Computed values

Compound; Symmetry; Case; Method; Vacuum work function [eV]
AlGe2Se6; C222; (001) surface; r²SCAN+rVV10; 5.54